(100)-oriented SrPtCuAs₂ surface [P4/nmm], 6.5 Å thick layer by N12 -> E_vac − EF 3.7 eV
(100)-oriented Sc₂Co₂Zn surface [Immm], 5.9 Å thick layer by rev-vdW-DF2 -> E_vac − EF 4.2 eV
(10-10)-oriented Ba₂MgSn₆ surface [P-3m1], 6.0 Å thick layer by r2SCAN -> E_vac − EF 3.2 eV
YPt₄Ge, (001) film, approximately 14 Å thick, indexed in the unit cell of the ordered structure by PBEsol -> E_vac − EF 3.9 eV
K₂TcCl₆, (111) film, thickness of about 11 Å, with substitution of the outermost K by Rb by LDA -> E_vac − EF 5.3 eV
(10-10)-oriented Nb₆CN₂ surface [P-31m], 18.4 Å thick layer by r2SCAN -> E_vac − EF 3.6 eV
FeAu₄, (101) film, approx. thickness: 8 Å, orientation: {551} (parent cubic basis), substitution: Cu for outermost Au by PBEsol -> E_vac − EF 4.9 eV
(100)-oriented IrCo₇Ni₂ surface [C2/m], 18.7 Å thick layer by PBEsol -> E_vac − EF 4.5 eV
(001)-oriented HfZr₂Rh₃ surface [Immm], 14.9 Å thick layer by PBEsol -> E_vac − EF 3.9 eV
WZnAl2 [I-4m2], (100) surface, 7.4 Å film by LDA -> E_vac − EF 4.5 eV
Ru2NiAl3 [P4/mmm], (101) surface, 8.4 Å film by WC -> E_vac − EF 3.8 eV
(111)-oriented Ni₂As surface [Fm-3m], 9.3 Å thick layer by SOGGA -> E_vac − EF 4.7 eV